Computed values

We ran r²SCAN+rVV10 with HSE06 band edges on a Ga interstitial in tetragonal CaGa2Se4 (calcium selenogallate) [I422, tetragonal] and found that its transition level above valence band (+3/+2) is 0.10 eV, its transition level below conduction band (+3/+2) is 2.52 eV, its transition level above valence band (+2/+1) is 0.16 eV, its transition level below conduction band (+2/+1) is 2.46 eV, its transition level above valence band (+1/0) is 2.60 eV and its transition level below conduction band (+1/0) is 0.02 eV.
When H at an interstitial site in tetragonal CuAlGeS4 [I-4, tetragonal] is calculated with HSE, the transition level above valence band (+1/-1) is 1.97 eV and the transition level below conduction band (+1/-1) is 1.00 eV.